CeFe2P2 (cerium iron phosphide) (I4/mmm), (100) facet, film 5.7 angstroms in thickness / r2SCAN / mean distance to the nearest neighbour: 2.316 Å / distance between the film's outermost nuclei: 4.219 Å / shortest distance between two atoms: 2.097 Å
NbW$_{3}$Mo$_{6}$(010) slab (P2$_{1}$/m), d$_{slab}$ = 8.9 Å / r2SCAN / mean distance to the nearest neighbour: 2.663 Å / distance between the film's outermost nuclei: 6.779 Å / shortest distance between two atoms: 2.620 Å